Simulation summary

Crystal	System	Method	Remark	Result
amorphous Ga-Zn oxide (Ga:Zn = 1:2)	O atom (neighbours Ga at 1.84 Å (which has 4 O), Zn at 1.91 Å (4 O), Ga at 1.94 Å (5 O)), defect-free, quenched sample 4, 1 eV broadening, energy scale calibrated to ZnO's measured peak	r2SCAN with half a core hole	such values missed their lab check; a learned potential made the glass	O K-edge XANES onset energy at σ = 0.25 Mb 532.70 eV; normalized first moment of the O K-edge XAS spectrum over 528–548 eV 539.17 eV; energy of the 1st of 2 peaks in the oxygen K-edge X-ray absorption spectrum 536.4 eV; O K-edge XAS peak position (peak 2 of 2) 540.8 eV
amorphous In-Ga oxide (In:Ga = 1:1)	O atom (neighbours Ga at 1.96 Å (which has 5 O), In at 2.11 Å (6 O), In at 2.19 Å (6 O), In at 2.27 Å (5 O); 2.09 Å from the defect) at an O vacancy (charge 0; the missing O was bonded to 2 In and 2 Ga; nearest metals Ga at 1.3 Å, In at 1.9 Å, In at 2.2 Å, Ga at 2.6 Å and Ga at 3.6 Å), 1 eV broadening, energy scale calibrated to ZnO's measured peak	r2SCAN with half a core hole	such values missed their lab check; a learned potential made the glass	O K-edge XANES onset energy at σ = 0.25 Mb 531.23 eV; normalized first moment of the O K-edge XAS spectrum over 528–548 eV 538.67 eV; energy of the 1st of 3 peaks in the oxygen K-edge X-ray absorption spectrum 533.0 eV; O K-edge XAS peak position (peak 2 of 3) 536.8 eV; oxygen K-edge NEXAFS peak position (3rd peak out of 3) 541.8 eV
a-InGaZnO<sub>4</sub> model prepared by cooling at 3 K/ps	O atom (neighbours Ga at 1.85 Å (which has 4 O), Ga at 1.88 Å (4 O), Ga at 1.89 Å (4 O)), defect-free, quenched sample 5, 1 eV broadening, energy scale calibrated to ZnO's measured peak	r2SCAN with half a core hole	such values missed their lab check; a learned potential made the glass	O K-edge XANES onset energy at σ = 0.25 Mb 533.28 eV; normalized first moment of the O K-edge XAS spectrum over 528–548 eV 539.39 eV; E<sub>peak</sub> of the O K-edge absorption (single peak) 539.0 eV
a-In–Ga–Zn–O with cation ratio In:Ga:Zn = 2:3:1	O atom (neighbours Ga at 1.85 Å (which has 4 O), Zn at 2.04 Å (5 O), In at 2.10 Å (5 O)), defect-free, quenched sample 2, rearranged to a lower form, 1 eV broadening, energy scale calibrated to ZnO's measured peak	r2SCAN with half a core hole	such values missed their lab check; a learned potential made the glass	O K-edge XANES onset energy at σ = 0.25 Mb 531.22 eV; normalized first moment of the O K-edge XAS spectrum over 528–548 eV 538.65 eV; energy of the 1st of 3 peaks in the oxygen K-edge X-ray absorption spectrum 534.8 eV; O K-edge XAS peak position (peak 2 of 3) 538.1 eV; oxygen K-edge NEXAFS peak position (3rd peak out of 3) 544.4 eV
a-In–Ga–Zn–O with cation ratio In:Ga:Zn = 4:2:3	O atom (of a hydroxyl; neighbours In at 2.13 Å (which has 5 O), Zn at 2.16 Å (4 O), In at 2.22 Å (5 O); H at 0.976 Å; 0.98 Å from the defect) at interstitial H (charge +1; as a hydroxyl; nearest metals In at 2.6 Å, In at 2.7 Å, Zn at 2.9 Å, In at 3.2 Å and In at 3.3 Å), 1 eV broadening, energy scale calibrated to ZnO's measured peak	r2SCAN with a full core hole	such values missed their lab check; a learned potential made the glass	O K-edge XANES onset energy at σ = 0.25 Mb 533.38 eV; normalized first moment of the O K-edge XAS spectrum over 528–548 eV 539.47 eV; energy of the 1st of 3 peaks in the oxygen K-edge X-ray absorption spectrum 535.7 eV; O K-edge XAS peak position (peak 2 of 3) 538.4 eV; oxygen K-edge NEXAFS peak position (3rd peak out of 3) 544.2 eV
a-In–Ga–Zn–O with cation ratio In:Ga:Zn = 1:2:1	O atom (neighbours Ga at 1.81 Å (which has 4 O), Zn at 2.04 Å (5 O), In at 2.11 Å (6 O)), defect-free, quenched sample 7, 1 eV broadening, energy scale calibrated to ZnO's measured peak	r2SCAN with a full core hole	such values missed their lab check; a learned potential made the glass	O K-edge XANES onset energy at σ = 0.25 Mb 531.64 eV; normalized first moment of the O K-edge XAS spectrum over 528–548 eV 538.12 eV; energy of the 1st of 4 peaks in the oxygen K-edge X-ray absorption spectrum 533.9 eV; O K-edge XAS peak position (peak 2 of 4) 536.2 eV; oxygen K-edge NEXAFS peak position (3rd peak out of 4) 538.4 eV; E<sub>peak</sub> (O K-edge XAS, peak 4 of 4) 540.7 eV
In-Zn-O in the amorphous phase (In:Zn at. ratio 1:2)	O atom (neighbours Zn at 2.04 Å (which has 4 O), In at 2.11 Å (5 O), In at 2.19 Å (5 O), In at 2.33 Å (6 O)), defect-free, quenched sample 2, 1 eV broadening, energy scale calibrated to ZnO's measured peak	r2SCAN with a full core hole	such values missed their lab check; a learned potential made the glass	O K-edge XANES onset energy at σ = 0.25 Mb 531.60 eV; normalized first moment of the O K-edge XAS spectrum over 528–548 eV 538.15 eV; energy of the 1st of 2 peaks in the oxygen K-edge X-ray absorption spectrum 533.3 eV; O K-edge XAS peak position (peak 2 of 2) 537.6 eV
In-Ga-O in the amorphous phase (In:Ga at. ratio 2:1)	O atom (of a hydroxyl; neighbours Ga at 1.99 Å (which has 5 O), Ga at 2.01 Å (6 O), In at 2.31 Å (6 O); H at 1.022 Å; 1.02 Å from the defect) at interstitial H (charge +1; as a hydroxyl; nearest metals Ga at 2.4 Å, Ga at 2.4 Å, Ga at 2.4 Å, In at 2.8 Å and In at 2.9 Å), 1 eV broadening, energy scale calibrated to ZnO's measured peak	r2SCAN with a full core hole	such values missed their lab check; a learned potential made the glass	O K-edge XANES onset energy at σ = 0.25 Mb 533.53 eV; normalized first moment of the O K-edge XAS spectrum over 528–548 eV 540.15 eV; energy of the 1st of 2 peaks in the oxygen K-edge X-ray absorption spectrum 535.0 eV; O K-edge XAS peak position (peak 2 of 2) 540.8 eV
amorphous In-Ga-Zn oxide (In:Ga:Zn = 2:1:1)	O atom (neighbours Ga at 1.82 Å (which has 4 O), In at 2.07 Å (5 O), In at 2.17 Å (5 O)), defect-free, quenched sample 5, 1 eV broadening, energy scale calibrated to ZnO's measured peak	r2SCAN with half a core hole	such values missed their lab check; a learned potential made the glass	O K-edge XANES onset energy at σ = 0.25 Mb 531.98 eV; normalized first moment of the O K-edge XAS spectrum over 528–548 eV 538.85 eV; energy of the 1st of 2 peaks in the oxygen K-edge X-ray absorption spectrum 536.6 eV; O K-edge XAS peak position (peak 2 of 2) 546.5 eV
a-In<sub>2</sub>O<sub>3</sub>	O atom (neighbours In at 2.06 Å (which has 4 O), In at 2.10 Å (5 O), In at 2.21 Å (6 O); 2.65 Å from the defect) at an O vacancy (charge +2; the missing O was bonded to 3 In; nearest metals In at 2.1 Å, In at 2.2 Å, In at 2.5 Å, In at 3.4 Å and In at 3.8 Å), 1 eV broadening, energy scale calibrated to ZnO's measured peak	r2SCAN with half a core hole	such values missed their lab check; a learned potential made the glass	O K-edge XANES onset energy at σ = 0.25 Mb 530.46 eV; normalized first moment of the O K-edge XAS spectrum over 528–548 eV 537.98 eV; energy of the 1st of 2 peaks in the oxygen K-edge X-ray absorption spectrum 534.0 eV; O K-edge XAS peak position (peak 2 of 2) 540.6 eV
a-In–Ga–Zn–O with cation ratio In:Ga:Zn = 3:2:1	O atom (neighbours Ga at 1.88 Å (which has 4 O), Ga at 1.88 Å (4 O), Ga at 2.05 Å (5 O)), defect-free, quenched sample 3, 1 eV broadening, energy scale calibrated to ZnO's measured peak	LAK with a full core hole on r2SCAN geometries	such values missed their lab check; a learned potential made the glass	O K-edge XANES onset energy at σ = 0.25 Mb 532.52 eV; normalized first moment of the O K-edge XAS spectrum over 528–548 eV 538.74 eV; energy of the 1st of 3 peaks in the oxygen K-edge X-ray absorption spectrum 534.1 eV; O K-edge XAS peak position (peak 2 of 3) 535.5 eV; oxygen K-edge NEXAFS peak position (3rd peak out of 3) 538.1 eV
Ga-Zn-O in the amorphous phase (Ga:Zn at. ratio 1:1)	O atom (neighbours Ga at 1.84 Å (which has 4 O), Ga at 1.85 Å (4 O), Ga at 2.01 Å (5 O)), defect-free, quenched sample 4, 1 eV broadening, energy scale calibrated to ZnO's measured peak	r2SCAN with half a core hole	such values missed their lab check; a learned potential made the glass	O K-edge XANES onset energy at σ = 0.25 Mb 533.08 eV; normalized first moment of the O K-edge XAS spectrum over 528–548 eV 539.19 eV; energy of the 1st of 2 peaks in the oxygen K-edge X-ray absorption spectrum 535.5 eV; O K-edge XAS peak position (peak 2 of 2) 538.1 eV
a-In–Ga–Zn–O with cation ratio In:Ga:Zn = 10:1:1	O atom (neighbours Ga at 1.85 Å (which has 5 O), In at 2.08 Å (5 O), In at 2.11 Å (5 O)), defect-free, quenched sample 7, 1 eV broadening, energy scale calibrated to ZnO's measured peak	LAK with a full core hole on r2SCAN geometries	such values missed their lab check; a learned potential made the glass	O K-edge XANES onset energy at σ = 0.25 Mb 531.87 eV; normalized first moment of the O K-edge XAS spectrum over 528–548 eV 538.50 eV; energy of the 1st of 2 peaks in the oxygen K-edge X-ray absorption spectrum 534.1 eV; O K-edge XAS peak position (peak 2 of 2) 536.5 eV
a-In–Ga–Zn–O with cation ratio In:Ga:Zn = 5:1:6	O atom (neighbours Ga at 1.86 Å (which has 3 O), Zn at 1.96 Å (4 O), Zn at 2.02 Å (5 O), Zn at 2.03 Å (5 O); 2.9 Å from the defect) at an O vacancy (charge 0; the missing O was bonded to 1 In, 1 Ga and 2 Zn; nearest metals Ga at 1.4 Å, Zn at 1.6 Å, Zn at 1.7 Å, In at 2.7 Å and Zn at 3.3 Å), 1 eV broadening, energy scale calibrated to ZnO's measured peak	r2SCAN with a full core hole	such values missed their lab check; a learned potential made the glass	O K-edge XANES onset energy at σ = 0.25 Mb 532.33 eV; normalized first moment of the O K-edge XAS spectrum over 528–548 eV 538.64 eV; E<sub>peak</sub> of the O K-edge absorption (single peak) 536.3 eV
In-Ga-O in the amorphous phase (In:Ga at. ratio 1:5)	O atom (neighbours Ga at 1.78 Å (which has 4 O), Ga at 1.79 Å (4 O); 3.26 Å from the defect) at an O vacancy (charge 0; the missing O was bonded to 1 In and 2 Ga; nearest metals Ga at 1.4 Å, In at 2.0 Å, Ga at 2.7 Å, Ga at 2.9 Å and Ga at 3.3 Å), 1 eV broadening, energy scale calibrated to ZnO's measured peak	LAK with a full core hole on r2SCAN geometries	such values missed their lab check; a learned potential made the glass	O K-edge XANES onset energy at σ = 0.25 Mb 531.31 eV; normalized first moment of the O K-edge XAS spectrum over 528–548 eV 538.59 eV; energy of the 1st of 3 peaks in the oxygen K-edge X-ray absorption spectrum 534.6 eV; O K-edge XAS peak position (peak 2 of 3) 541.8 eV; oxygen K-edge NEXAFS peak position (3rd peak out of 3) 547.2 eV
In-Zn-O in the amorphous phase (In:Zn at. ratio 1:1)	O atom (of those within 4 Å) whose 1s level changes most at an O vacancy (charge +2)	r2SCAN with half a core hole	such values missed their lab check; a learned potential made the glass; some sites aren't minima in HSE06; some sites include a lasting rearrangement of the glass	mean O K-edge leading-edge position at 0.25 Mb for the 8 sites with 3 In and 1 Zn in the first coordination shell (1 eV broadening, calibrated to the experimental ZnO peak position) 531.21 eV; mean O K-edge leading-edge position at 0.25 Mb for the 6 sites with 1 In and 3 Zn in the first coordination shell (1 eV broadening, calibrated to the experimental ZnO peak position) 531.44 eV; centre of gravity of the oxygen K-edge absorption spectrum over 528–548 eV, with 1 eV broadening and calibration to the measured peak of ZnO, averaged across 32 sites 538.38 eV; centroid energy E<sub>c</sub> of the O K-edge X-ray absorption spectrum (integration window 528–548 eV, 1 eV broadening, measured ZnO peak as energy calibrant, smallest value for 32 sites) 537.62 eV; highest O K-edge XAS centroid among 32 sites (528–548 eV window, 1 eV broadening, aligned to the experimental peak of ZnO) 539.03 eV; 1σ(E<sub>centroid</sub>) for O K-edge XAS over 32 sites 0.33 eV